## unsaturated Ga bond with As_2O back-bonds near the interface of Al2O3 on cation-terminated In0.5Ga0.5As(001), 0.5 Å into the In0.5Ga0.5As from interface 1, the upper cation-terminated (001) face of In0.5Ga0.5As against Al2O3, total charge +1, reaction: Ga-H + H in a bond of the channel → bare Ga + H2
HSE06 hybrid DFT results
remark: one path at one site in one model; the bonds that change differ from those named; the reactants have a lower arrangement; not checked against measurements
forward barrier: 0.80 eV

## undercoordinated In with one dangling bond, two bonds to P and one to O near the interface of Al2O3-capped, In-terminated InP(001), 0.4 Å into the InP from interface 2, the lower cation-terminated (001) face of InP against Al2O3, total charge 0, reaction: In-H → bare In + H in a nearby bond
HISS results
remark: one path at one site in one model; the bonds that change differ from those named; not checked against measurements
forward barrier: 1.32 eV